DFT results

DFT-r2SCAN gives PtCa2Ba in Cmcm a (ρλ)_max (worst transport axis) of 45.1 ×10⁻¹⁶ Ω m².
DFT-r2SCAN gives SnGa6Zn2 in P4/mmm a (ρλ)_max (worst transport axis) of 10.2 ×10⁻¹⁶ Ω m².
DFT-r2SCAN gives Fe4MnHf5 in P4/mmm a (ρλ)_max (worst transport axis) of 59.1 ×10⁻¹⁶ Ω m².
DFT-r2SCAN gives TcTaSi in P-62m a (ρλ)_max (worst transport axis) of 20.0 ×10⁻¹⁶ Ω m².
DFT-r2SCAN predicts that Fe5V2SiB2 in P4/mbm has a (ρλ)_max (worst transport axis) of 67.3 ×10⁻¹⁶ Ω m².
DFT-r2SCAN predicts that NiTa2P in Amm2 has a (ρλ)_max (worst transport axis) of 21.3 ×10⁻¹⁶ Ω m².
DFT-r2SCAN gives Zn3Ir2La3 in Cmcm a (ρλ)_max (worst transport axis) of 33.1 ×10⁻¹⁶ Ω m².
DFT-r2SCAN predicts that ZnPt3 in C2/m has a (ρλ)_max (worst transport axis) of 11.9 ×10⁻¹⁶ Ω m².
DFT-r2SCAN gives Ga3CuY3 in C2/m a (ρλ)_max (worst transport axis) of 55.1 ×10⁻¹⁶ Ω m².
DFT-r2SCAN gives Al7Pt4Mg3 in C2/m a (ρλ)_max (worst transport axis) of 23.1 ×10⁻¹⁶ Ω m².
DFT-r2SCAN gives CrWHf in Imma a (ρλ)_max (worst transport axis) of 18.2 ×10⁻¹⁶ Ω m².
DFT-r2SCAN predicts that Ag2RhY3 in P-3m1 has a (ρλ)_max (worst transport axis) of 12.2 ×10⁻¹⁶ Ω m².
DFT-r2SCAN predicts that Zr2Ti4Zn3N3 in C2/c has a (ρλ)_max (worst transport axis) of 32.3 ×10⁻¹⁶ Ω m² and a spin polarization P of the electric current of -1 %.
DFT-r2SCAN predicts that Mo9Se11 in P63/m has a (ρλ)_max (worst transport axis) of 168 ×10⁻¹⁶ Ω m².
r²SCAN+rVV10 predicts that BiLaSr in I4/mmm has a (ρλ)_max (worst transport axis) of 361 ×10⁻¹⁶ Ω m² and a spin polarization P of the electric current of 29 %.
DFT-r2SCAN gives NiNb2Ge2 in C2/m a (ρλ)_max (worst transport axis) of 44.9 ×10⁻¹⁶ Ω m².
DFT-r2SCAN predicts that Ti5NbIn6 in Immm has a (ρλ)_max (worst transport axis) of 61.3 ×10⁻¹⁶ Ω m².
DFT-r2SCAN predicts that WV2 in P-3m1 has a (ρλ)_max (worst transport axis) of 6.47 ×10⁻¹⁶ Ω m² and a spin polarization P of the electric current of 8 %.
DFT-r2SCAN gives InTi4C2Se in P-6m2 a (ρλ)_max (worst transport axis) of 53.8 ×10⁻¹⁶ Ω m².
DFT-r2SCAN gives Ca2AgZn3Al4 in P-4m2 a (ρλ)_max (worst transport axis) of 15.2 ×10⁻¹⁶ Ω m².
DFT-r2SCAN gives InPt in C2/m a (ρλ)_max (worst transport axis) of 30.7 ×10⁻¹⁶ Ω m².
DFT-r2SCAN predicts that Rh4NiY5 in P4/mmm has a (ρλ)_max (worst transport axis) of 20.5 ×10⁻¹⁶ Ω m².
DFT-r2SCAN gives YNi2Si3 in I4/mmm a (ρλ)_max (worst transport axis) of 22.5 ×10⁻¹⁶ Ω m².
DFT-r2SCAN gives AlTm2Si2 in Immm a (ρλ)_max (worst transport axis) of 25.5 ×10⁻¹⁶ Ω m².